Simulation summary

BaAl2 (C2/m) by DFT-r2SCAN → states at the Fermi level per eV per atom of its element (Ba 5d) 0.60, states at the Fermi level per eV per atom of its element (Al 3p) 0.36
PdSi2P3 (#44) by DFT-r2SCAN → mean Bader basin volume (Pd) 20.2 Å³, mean Bader basin volume (Si) 8.9 Å³, mean Bader basin volume (P) 24.0 Å³
La2SiCl2 (P-3m1) by r²SCAN+rVV10 → calculated least direct gap 0.67 eV
AgGaSn3 (#12) by DFT-r2SCAN → nearest neighbours (Ag–Ga) 2.67 Å, nearest neighbours (Ag–Sn) 2.87 Å, nearest neighbours (Ga–Sn) 2.88 Å
Sc3AsP (#59) by DFT-r2SCAN → field gradient Vzz (As) 7.60 ×10²¹ V/m², field gradient's asymmetry (As) 0.23, quadrupole coupling size (As) 57.1 MHz, highest NQR line (As) 28.8 MHz, field gradient Vzz (P) 2.32 ×10²¹ V/m², field gradient's asymmetry (P) 0.26
CaSeO4 (#141) by DFT-r2SCAN → hole mass (in the ab plane) 3.2 m_e, hole mass (along c) 7.9 m_e
Sr3CoRu2O9 (#164) by r²SCAN+U → quadrupole coupling size (Ru) 8.83 MHz, highest NQR line (Ru) 2.63 MHz
ordered Sr0.25Ca0.75Ag (#123) by DFT-r2SCAN → bulk modulus 37 GPa
BiSc2MoO8 (#65) by DFT-r2SCAN → unscreened plasma energy of free electrons 2.76 eV, least unscreened plasma energy over polarisations 0.12 eV, lowest plasmon 1.43 eV, interband onset 1.73 eV, width of clear window above plasmon 0.30 eV, sunlight absorbed by an opaque piece 73 %
Hf4AlAsN2 (#187) by DFT-r2SCAN → wavelength (dip in reflectance) 600 nm, reflectance (dip in reflectance) 51 %
MoPd6Ga (#123) by DFT-r2SCAN → net moment 0.00 μB/atom
Ca2ZnBi2 (#36) by r²SCAN+rVV10 shifted to the HSE06 gap → refractive index at 589 nm (along a) 4.80, refractive index at 589 nm (along b) 4.86, refractive index at 589 nm (along c) 4.61